Zr2Au3Zn3 in R3m by r²SCAN (remark: metallic, and in good metals electrons carry most of the heat) → bulk/shear modulus ratio 5.84, longitudinal wave speed cL 3.79 km/s, sound velocity vT (shear mode) 1.41 km/s, Debye velocity 1.61 km/s, Debye temperature TD 185 K, minimal lattice thermal conductivity (k_min) 0.55 W m-1 K-1
Ti8C4O3N in R-3m by r²SCAN (remark: metallic, and in good metals electrons carry most of the heat) → bulk/shear modulus ratio 1.52, longitudinal wave speed cL 9.55 km/s, sound velocity vT (shear mode) 5.65 km/s, Debye velocity 6.26 km/s, Debye temperature TD 867 K, minimal lattice thermal conductivity (k_min) 2.5 W m-1 K-1